Computed values

Task: estimate the HSE06 hybrid DFT result for near-interface Cu_Ga in an a-Al<sub>2</sub>O<sub>3</sub>/a-InGaZnO<sub>4</sub> stack (0.5 Å into the amorphous InGaZnO4 from interface 2, at a site bonded to 5 O) (remark: one site in one model; includes rebonding).
Answer: optical (vertical) transition level ε<sub>opt</sub>(0→-1) with respect to the valence band maximum of amorphous InGaZnO<sub>4</sub> 2.57 eV, relaxation energy after the vertical transition from charge 0 to -1 1.27 eV, optical (vertical) transition level ε<sub>opt</sub>(-1→0) with respect to the valence band maximum of amorphous InGaZnO<sub>4</sub> 0.22 eV, relaxation energy after the vertical transition from charge -1 to 0 1.08 eV and configuration coordinate displacement ΔQ for the 0/-1 transition 7.7 amu^½ Å

Q: What does HSE06 hybrid DFT give for near-interface Ga_Si in an a-SiO<sub>2</sub>/a-InGaZnO<sub>4</sub> stack (0.3 Å into the amorphous SiO2 from interface 2, at a site bonded to 4 O) (remark: one site in one model; this method missed its lab check)?
A: The optical (vertical) transition level ε<sub>opt</sub>(0→-1) with respect to the valence band maximum of amorphous InGaZnO<sub>4</sub> is 2.49 eV, the relaxation energy after the vertical transition from charge 0 to -1 is 1.62 eV and the configuration coordinate displacement ΔQ for the 0/-1 transition is 4.9 amu^½ Å.